First-principles data

When O_i defect in amorphous In-Ga oxide, cation ratio In:Ga = 3:1 (at a site where it rests at charge 0 as a peroxide ion, with O bonded to In at 2.12 Å, In at 2.13 Å, In at 2.63 Å, and O bonded to In at 2.16 Å, In at 2.41 Å, In at 2.54 Å, Fermi level at the conduction band minimum, against ½O2) is calculated with HSE (remark: a learned potential made the glass; not checked against measurements, and a related check on crystals missed; a single hole may be bound too weakly; one site in one model), the formation energy (charge -1) is 0.85 eV.
We ran HSE on Bi on Si's site in α-Si3N4 (P31c) (on the 6c site with 4 N neighbours at a mean 1.74 Å) (remark: spin-orbit coupling matters here, and is left out; the host's gap may be too narrow; this method missed its lab check) and found that its transition level above valence band (+1/-1) is 2.15 eV, its transition level below conduction band (+1/-1) is 3.98 eV, its transition level above valence band (-1/-3) is 5.36 eV and its transition level below conduction band (-1/-3) is 0.78 eV.
When isopropoxodimethylaluminium adsorbed on a full inhibitor layer of acetic acid (bound by AcOH + OH* → C2H3O2* + H2O; 5.4 per nm²) on amorphous Al2O3 with 7.2 OH per nm² (1.11 nm² cell, gas at 10 Pa) is calculated with transition-state theory on r2SCAN+rVV10 (remark: not checked against measurements; one patch of a glass that a learned potential made; the reference layer relaxed to a lower form; the slab has a lower form; with estimated vibrations), the log10 of the equilibrium fractional coverage by the intact molecule, ignoring reactions (250 °C) is -4.6.
When the CsCl-type RuAl(110) / 4 atomic planes of bcc Mo(110) / CsCl-type RuAl(110) junction (listed from the bottom up, matched at 2:4:2 surface cells, strained by up to 3.5%, close-packed rows parallel) is calculated with LAK + Landauer transport (remark: the same calculation in r2SCAN missed its lab check on sharp joins of pure metals; an idealized interface), the specific resistance is 5.89 fΩ m², the mean electron reflection probability is 88.6 % and the Landauer conductance per area is 0.1504 ×10¹⁵ S/m².
When indium- and lutetium-codoped wurtzite AlN, with 8.33% and 8.33% of cation sites occupied, respectively (stress-free, one quasi-random Al40In4Lu4N48 cell, single domain) is calculated with LDA (remark: not checked against measurements), the piezoelectric constant e33 is 1.67 C/m², the piezoelectric constant e31 is -0.67 C/m², the piezoelectric constant e15 is -0.37 C/m² and the piezoelectric constant e31,f of a clamped film is -1.28 C/m².
We ran r²SCAN on the Σ21 (111) twist grain boundary in rock-salt MgO (remark: not checked against measurements) and found that its work of separation to the crystal's plain, relaxed faces is 10.04 J/m² and its work of cleaving the perfect crystal on the boundary's planes is 11.49 J/m².
We ran r²SCAN on cleavage through a sheet of In on Al sites in the (111) plane of Al (Fm-3m) (3.63 In per nm² or 1 per 4 primitive cells of the plane, neutral cell, cut between atomic planes 2.30 Å apart, with In in the crystal before cleaving) and found that its Bader charge of In is -0.88 e, its shortest In-Al distance is 2.82 Å and its expansion normal to the sheet is 0.19 Å.
We ran ωB97M-V//r2SCAN+rVV10 on the reaction Sc* + 3 F* + 3 CH3OH(g) → Sc vacancy + Sc(OCH3)3(g) + 3 HF(g) at a top Sc atom (originally bonded to 5 F) on ScF3(100) slab at its fivefold-coordinated site (1.62 nm² cell) (remark: r2SCAN+rVV10 missed its lab check on which materials etch; the vacancy's form may be peculiar to r2SCAN+rVV10) and found that its overall reaction energy per atom removed is 7.05 eV.
We ran r²SCAN on beryllium- and tin-codoped wurtzite GaN, with 12.5% and 12.5% of cation sites occupied, respectively (stress-free, one quasi-random Ga36Be6Sn6N48 cell, single domain) (remark: the same calculation in r2SCAN+rVV10 missed its lab check) and found that its piezoelectric constant d33 is 3.0 pm/V, its piezoelectric constant d31 is -1.5 pm/V, its piezoelectric constant d15 is -2.8 pm/V and its piezoelectric constant d33,f of a clamped film (along c) is 2.26 pm/V.
When an O atom (bonded to 2 In and 2 Zn; 3.94 Å from the defect) at interstitial H (charge +1; as a hydroxyl; nearest metals Zn at 2.4 Å, Zn at 2.5 Å, In at 2.6 Å, In at 2.7 Å and In at 2.9 Å) in amorphous In-Zn oxide (In:Zn = 2:1) is calculated with HSE06 on r2SCAN geometries (remark: such values missed their lab check; a learned potential made the glass), the quadrupole coupling C_Q of ¹⁷O is -0.66 MHz.
When Ir(CH2CHCH2)_ad → Ir(CH2CHCH)_ad + H_ad on IrSi (011) (Si-terminated, axes b < a < c) is calculated with harmonic transition-state theory on optB88-vdW//rev-vdW-DF2 (remark: the same calculation in rev-vdW-DF2 missed its lab check on barriers; the barrier may be too low, as DFT didn't follow the whole path), the log10 of the forward rate constant in s⁻¹ (200 °C) is -2.8, the log10 of the forward rate constant in s⁻¹ (300 °C) is -0.2, the log10 of the forward rate constant in s⁻¹ (400 °C) is 1.7 and the log10 of the backward rate constant in s⁻¹ (300 °C, per site at unit coverages) is 5.7.
When a Zn interstitial defect in hafnium silicate (I4_1/amd, no. 141) is calculated with G₀W₀@r2SCAN + r2SCAN relaxation energies (remark: a lower state may be missing; the host's gap may be too narrow; the carriers probably lie mostly on the host's atoms; a doubtful quasiparticle; not converged with the cell's size; not checked against measurements), the transition level above valence band (+2/0) is 5.61 eV.